First-principles data

| Compound | Symmetry | Case | Theory | Remark | Highest stable charge [e] | Lowest stable charge [e] |
|---|---|---|---|---|---|---|
| tetragonal gallium aluminum antimonide (GaAlSb2) | P-4m2 | substitutional Ca on the Ga site, alloy with an ordered atomic arrangement | DD-RSH-CAM | this method missed its lab check | 0.00 | -1 |
| luzonite-type Ga3AlAs4 | - | substitutional Hf on the Al site, alloy with an ordered atomic arrangement | r2SCAN with HSE06 band edges | this method missed its lab check | 1 | 0.00 |